Simulation summary

Q: What does DFT-r2SCAN give for Cs1 O6 W2 (R3m, No. 160)?
A: The maximum on-site magnetic moment is 0.35 Bohr magnetons, the magnetization is 0.04 T, the abs(P(EF)) is 38 % and the min(E_non-FM) − EFM is 37 meV per magnetic atom.